Simulation summary

Q: What does HISS give for C5Mo2TiW2 in P3m1, #156?
A: The magnetic moment is 0.05 μB/atom.

Task: estimate the PBEsol result for AsGa2In3N4 in R3m, #160.
Answer: ΔH_f -0.07 eV per atom

Q: What does GW (G0W0 from HSE06) give for Br5Cs2KOZr in I4mm, #107?
A: The calculated band gap E_g is 5.90 eV.

Q: What does r²SCAN-L give for Ag2CoSnS4 in I-42m?
A: The max. atomic spin moment m_s is 2.331 Bohr magnetons.